Computed values

Cd$_2$SbCl (R$\bar{3}$m), at the lattice parameters of Cd$_2$AsCl / PBE / mean distance to the closest neighbouring atom 2.887 angstrom / average nearest-neighbor distance at the 6-coordinate Sb site 2.863 angstrom
HfSn$_3$O$_8$ (C2/m), at the lattice parameters of HfTi$_3$O$_8$ / PBE / mean distance to the closest neighbouring atom 2.016 angstrom / average nearest-neighbor distance at the 6-coordinate Sn site 2.019 angstrom